According to DFT-PBEsol, the palladium manganese sulfide Pd3MnS4 (space group P42/m) has a net magnetic moment μ of 0.5 μB/atom. According to hybrid DFT (HSE06), a nanosheet of W2Mo3S2Se8 has an E_vac − E_VBM of 5.7 eV. At the DFT-PBEsol level, CaPtGe (space group P21/c) shows an average DOS within approximately ±0.4 eV of the Fermi level of 0.300 states/eV per atom. According to hybrid DFT (HSE06), a neutral N interstitial in Ti2ZnO (space group P21/m) (32-atom cell, from the pure elements) (remark: doubtful: it includes the strain energy of another functional's geometry) has a defect formation enthalpy ΔHf of -1.8 eV. At the hybrid DFT (HSE06) level, Hf4VC5 (space group I4/mmm) shows an average DOS within approximately ±0.4 eV of the Fermi level of 0.213 states/eV per atom. According to PET-OMat-S (machine-learned potential), Hf2Ta2V3C7 (space group R-3m) has a formation energy per atom of -0.6 eV/atom. At the PBEsol+SOC level, a neutral Ga vacancy (V_{Ga}) (site 3 of 4) in Ga4Al2N5P (space group Cm) (simulation box of 36 atoms) shows a highest spin magnetic moment among all atomic sites of 0.333 Bohr magnetons and a largest orbital moment magnitude on any atom of 0.000 Bohr magnetons. At the hybrid DFT (HSE06) level, the (010) surface of K2CuNbSe4 (space group Fddd) (6.7 Å film) shows a conduction band minimum below the vacuum level of 2.6 eV. At the GAM level, a Zr-on-Ni substitution (Zr_{Ni}) in wolframite-type nickel molybdate (substituted fraction x = 1/4) (remark: not the ground state; doubtful: it includes the strain energy of another functional's geometry) shows an energy of substitution of -6.0 eV. At the hybrid DFT (HSE06) level, the (010) surface of MgCd5Te6 (space group Cm) (13.7 Å film) shows an E_vac − E_VBM of 5.9 eV. According to DFT-PBEsol, the (10-10) surface of GdCuCd (space group P-62m) (19.2 Å film) has a surface formation energy of 1.4 J/m². According to OFR2, a Ge-on-Ga substitution (Ge_{Ga}) (site 1 of 3) in In4Ga3P6As (space group R3m) (substituted fraction x = 1/9) (remark: doubtful: it includes the strain energy of another functional's geometry) has an energy of substitution of 1.3 eV.